Calculated properties

Compound  Space group  Theory  Heat of formation [eV per atom]
Cs2TlGe3F9  P1  DFT-r2SCAN  -2.5